Calculated properties

Nb4Au (Fmmm) by r2SCAN meta-GGA → states at Fermi level with spin-orbit coupling 0.88 per eV per atom